DFT results

compound & symmetry & method & result \\
\hline
Ca2CuWO6 & #14 & r2SCAN+U & largest spin moment within a sphere 0.73 μB; best other order less best altermagnet -5.6 meV per magnetic atom \\
NbRhPdAu & #119 & r²SCAN & mean Bader basin volume (Nb) 12.8 Å³; mean Bader basin volume (Rh) 16.2 Å³; mean Bader basin volume (Pd) 15.7 Å³; mean Bader basin volume (Au) 17.9 Å³ \\
Pt5Cu6Au & Cmmm & r²SCAN & nearest neighbours (Pt–Cu) 2.63 Å; nearest neighbours (Cu–Au) 2.66 Å \\
V2Mn & #63 & r²SCAN & states at the Fermi level 0.51 per eV per atom \\
Sc3Pd2Si3 & Cmcm & r²SCAN & permittivity at 633 nm (ε1) 2.9; permittivity at 633 nm (ε2) 18 \\
La2AcPuO8 & #10 & r2SCAN+U & magnetic moment 0.1 μB per atom \\
Pt2RhIn & #123 & r²SCAN & electrons per atom (filled shells, Pt 5d) 8.9; band centre from the Fermi level (filled shells, Pt 5d) -3.30 eV; electrons per atom (filled shells, Rh 4d) 8.3; band centre from the Fermi level (filled shells, Rh 4d) -2.22 eV; electrons per atom (filled shells, In 5s) 1.1; band centre from the Fermi level (filled shells, In 5s) -6.55 eV \\
Y2ZnSb & #38 & r2SCAN+rVV10 & mean interband ε2 from 800 to 2500 nm 19 \\